## orthorhombic LuLaTe₆ (space group Amm2, #38), nanosheet, 1 ML
PBE+D3(BJ) results
remark: doubtful
vacuum work function: 4.80 eV

## InTe, (110) film, about 13 Å thick
DFT (LDA) results
vacuum work function: 4.60 eV